First-principles data

| Compound | System | Theory | Remark | Result |
|---|---|---|---|---|
| acetic acid adsorbed on dried amorphous SiO2, with strained, exposed Si and 1.4 free OH per nm² | coverage 0.69 per nm², reacted: split into C2H3O2 (on Si) and H (on O), 1 O-H bond opened | RPBE-D3//r²SCAN+rVV10 | the same calculation in r2SCAN+rVV10 missed its lab check; one small patch, and a learned potential made the glass; the surface is metastable, as it has a lower form; other products may be lower | reactive adsorption energy from the gas (negative if exothermic) -2.05 eV |
| reactant-side complex (gas-phase oxidative addition, Co(CH2CHCH2)(CO)2 + Si2H6 → Co(CH2CHCH2)(SiH3)2(CO)2) | singlet | ωB97M-V//ωB97X-D3(BJ) | not checked against measurements | enthalpy at 298 K relative to the separated reactants -33.2 kJ/mol |
| a single Mo adatom on two layers of pseudomorphic W on Mo(110) | - | transition-state theory on r²SCAN+rVV10 | not checked against measurements; the added element's arrangement is assumed | rate per path of hopping in the easiest direction (25 °C) 0.071 s⁻¹; rate per path of hopping in the easiest direction (100 °C) 36 s⁻¹; rate per path of hopping in the easiest direction (250 °C) 43000 s⁻¹; rate per path of hopping in the easiest direction (400 °C) 2.2e+06 s⁻¹ |
| porous organosilicate glass (SiCOH) with a CH3:Si ratio of 2:3 (Si27C18O45H54 model) | reaction Si-O + HCl → Si-Cl + H-O of one molecule with one Si-O bond, at one 1.64 Å bond picked for a low transition state, with the attacked Si bonded to 3 O and 1 C, and the leaving O to 2 Si at an angle of 133° to the bond, at the transition state | r²SCAN+rVV10 | the glass is a bond-switching model; a higher saddle may lie on the way | Bader charge of the attacked Si 3.07 e; Bader charge of the leaving O -1.56 e; Bader charge of the molecule's Cl -0.75 e; Bader charge of the transferred H 0.68 e |
| a-Al2O3 with OH coverage of 7.2 nm⁻² | surface O atom (bonded to 2 Al; accepting an H bond from N; 2.4 Å below the adsorbate-free surface's top heavy atom) beside reacted Mo(NMe2)4 (turned into C8H25MoN4 (with H from the slab, on O)), coverage 0.90 per nm² | r²SCAN+rVV10 | one small patch, and a learned potential made the glass; the surface is metastable, as it has a lower form; other products may be lower | shortest bond length O-Al 1.74 Å; longest bond length O-Al 1.79 Å; hydrogen-bond length from H to its acceptor (accepted from N) 1.77 Å |
| hydroxylated monoclinic HfO2 (-111) facet with 2.3 terminal OH and 2.3 μ-OH groups per nm² | C atom (bonded to H, C and N; 2.6 Å above the adsorbate-free surface's top heavy atom) of intact adsorbed imidazole, coverage 0.76 per nm² | PBEsol ΔSCF on r²SCAN+rVV10 geometries | not checked against measurements | core-level C 1s binding-energy shift (relative to C bonded to H, C and N in gaseous imidazole, 1.37 and 1.37 Å from its heavy neighbours) 0.31 eV |
| amorphous InGaZnO4 with 6.9 OH per nm² | surface Ga atom (bonded to 4 O, and to Cl of the adsorbate; 1.0 Å below the adsorbate-free surface's top heavy atom) beside the adsorbed product of the step O-H* + HfCl4 → O-HfCl3* + HCl, coverage 0.86 per nm² | r²SCAN ΔSCF on r²SCAN+rVV10 geometries | its lab check passed, but had no case like this; one small patch, and a learned potential made the glass; the surface is metastable, as it has a lower form; the product may have lower forms | core-level Ga 2p3/2 binding-energy shift (relative to the substrate's own line) 0.87 eV; initial-state part of the Ga 2p3/2 shift (relative to the substrate's own line) 0.54 eV; final-state (screening) part of the Ga 2p3/2 shift (relative to the substrate's own line) 0.33 eV |
| the aqueous cleavage of the Ta-O bond of TaO(OH)2-OTaO(OH)2 (a cluster model of Ta2O5) by NH2OH (by its O) | 3 further explicit waters, etchant at 1 mol/L, a path on which the metal first binds the new group | r²SCAN-D4/SMD//B3LYP-D4 | this method missed its lab check; includes the metal's uptake of water; the metal may hold too few waters; forms with a further bridge, which can be much lower, were left out | Gibbs energy of the product complex relative to the separated reactants (25 °C) -37.0 kJ/mol |